Simulation summary

* ordered Mg0.4Cd0.6Te (space group C2, #5), (100) slab, film 10.2 angstroms in thickness: DFT (PBEsol) surface energy 0.5 J/m2